- Ba2RhIr3Sn4 (space group #115), neutral Sn monovacancy (site 3 of 3), 30-atom cell, from the pure elements: SevenNet-l3i5 (machine-learned potential) energy of formation 3.0 eV